According to DFT-r2SCAN, dilute-limit Br incorporation in ordered Hf0.25Ti0.75N in Cmmm has a solution energy of Br on the N site of 3.32 eV, a solution energy of Br on the N site at saturation of 5.21 eV and a ΔV per Br-for-N substitution of 16.3 Å³.
According to DFT-r2SCAN, dilute-limit Br incorporation in Ti4HfN6 in Cmcm has a solution energy of Br on the N site of 3.26 eV, a solution energy of Br on the N site at saturation of 4.61 eV and a ΔV per Br-for-N substitution of 13.3 Å³.